DFT results

MgNTi3 [#63] by r²SCAN → ε″ (interband, 0.5 eV) 45, ε″ (interband, 0.75 eV) 29, ε″ (interband, 1 eV) 28, ε″ (interband, 1.25 eV) 29, ε″ (interband, 1.5 eV) 26, ε″ (interband, 2 eV) 20
PdSr6Zn5 [#65] by r²SCAN → compression modulus 31 GPa
CaMgPt2Sc [#119] by r²SCAN → Fermi-level density of states 0.41 per eV per atom
CuMnPt2 [#123] by r²SCAN (remark: metallic, and in good metals electrons carry most of the heat) → Pugh's ductility index (B/G) 2.41, longitudinal wave speed cL 4.50 km/s, speed of sound (transverse waves) 2.33 km/s, average elastic wave velocity vm 2.60 km/s, ΘD 321 K, lower limit of lattice thermal conductivity 0.87 W/mK
GaLiPd [#164] by r²SCAN → occupation n_4d per Pd atom 9.4, band center ε_4d − EF of occupied Pd states -3.45 eV, occupation n_4s per Ga atom 1.2, band center ε_4s − EF of occupied Ga states -6.76 eV, occupation n_4p per Ga atom 2.3, band center ε_4p − EF of occupied Ga states -3.05 eV
GaNb4Se8 [#216] by r²SCAN → average QTAIM atomic volume of Ga 15.0 Å3, average QTAIM atomic volume of Nb 14.3 Å3, average QTAIM atomic volume of Se 27.1 Å3
CsF6K3Rb2 [#12] by r²SCAN → Rb quadrupolar coupling constant CQ (absolute value) 9.40 MHz, frequency of the uppermost Rb NQR line 4.76 MHz
BrCl2CsSn [#140] by r2SCAN+rVV10 → electron density-of-states effective mass 0.43 mₑ, conduction-band effective DOS at 300 K 7.2e+18 cm⁻³, ΔE to next CB 0.47 eV, effective mass of holes 0.13 mₑ, density of states effective mass of holes 0.13 mₑ, 300 K effective density of valence-band states NV 1.2e+18 cm⁻³
Au4MgZr [#12] by r²SCAN → L* (CIELAB colour) 76, a* coordinate in CIELAB color space -2, CIE 1976 b* coordinate 3, chroma (C*ab) 4
C14H15BrO [#4] by r2SCAN+rVV10 → ⟨q_Bader⟩(C) 0.04 e, ⟨q_Bader⟩(H) 0.04 e, ⟨q_Bader⟩(O) -1.21 e, ⟨q_Bader⟩(Br) -0.07 e
Hf7O15Sr [#2] by r²SCAN → Pugh's ductility index (B/G) 2.13, longitudinal wave speed cL 5.34 km/s, speed of sound (transverse waves) 2.87 km/s, average elastic wave velocity vm 3.20 km/s, ΘD 416 K, lower limit of lattice thermal conductivity 1.2 W/mK
GaRhZr4 [#97] by r²SCAN → gallium electric field gradient (Vzz) 4.39 ×10²¹ V/m², quadrupole asymmetry parameter for gallium 0.00, Ga quadrupolar coupling constant CQ (absolute value) 18.2 MHz, frequency of the uppermost Ga NQR line 9.08 MHz
PdAgZn4 [C2/m] by r²SCAN → ε″ (interband, 0.5 eV) 38, ε″ (interband, 0.75 eV) 26, ε″ (interband, 1 eV) 20, ε″ (interband, 1.25 eV) 28, ε″ (interband, 1.5 eV) 18, ε″ (interband, 2 eV) 11
Np3Te4 [#220] by r2SCAN+rVV10 → occupation n_6d per Np atom 2.1, occupation n_5f per Np atom 4.3, band center ε_5f − EF of occupied Np states -1.55 eV, occupation n_5s per Te atom 1.6, band center ε_5s − EF of occupied Te states -12.22 eV, occupation n_5p per Te atom 4.3
ScZrCoRu [F-43m] by r²SCAN → Sc 3d projected DOS at the Fermi level (states/eV per Sc atom) 0.18, Zr 4d projected DOS at the Fermi level (states/eV per Zr atom) 0.29, Co 3d projected DOS at the Fermi level (states/eV per Co atom) 0.17, Ru 4d projected DOS at the Fermi level (states/eV per Ru atom) 0.23
Pt2ZrGa [Cmcm] by r²SCAN → average QTAIM atomic volume of Pt 21.0 Å3, average QTAIM atomic volume of Zr 13.0 Å3, average QTAIM atomic volume of Ga 11.9 Å3